Formula & Space group & Theory & Voigt–Reuss–Hill shear modulus [GPa] & Hill-averaged Young's modulus [GPa] & Polycrystalline Poisson's ratio ν (Hill average) & Polycrystalline longitudinal elastic wave velocity v$_{l}$ [km/s] & Aggregate shear-wave velocity V$_{S}$ [km/s] & Debye temperature from elastic constants [K] \\
\hline
AgCuGa$_{4}$Pt$_{2}$ & No. 6 & MACE-MPA-0 (machine-learned potential) & 26.75 & 72.85 & 0.362 & 3.438 & 1.600 & 209.9 \\